Computed values

compound, symmetry, system, functional, remark, γ_surf [J m-2]
macedonite (lead titanate), -, (001) face, r2SCAN meta-GGA, -, 0.68
tetragonal La5Si3, "I4/mcm, No. 140", "(001) face, another cut", r2SCAN meta-GGA, -, 0.81
monoclinic Li10BaLa4Al4SiO20, "Cm, No. 8", (20-1) face, r2SCAN meta-GGA, may be polar, 1.23
scheelite-type NaBiMo2O8, "I-4, No. 82", (100) face, r2SCAN+rVV10, -, 0.77